{"compound": "copper", "space_group": "Fm3̄m", "system": "interstitial N paired with Ti substituting for Cu, 108-site cell, d_pair = 4.09 Å, 1 host neighbor in common, CN(N–Cu) = 6", "method": "RPBE on rescaled r2SCAN geometries", "remark": "not checked against measurements; may not be converged with the k-mesh", "binding energy E_b (positive values indicate an attractive interaction) [eV]": 0.023}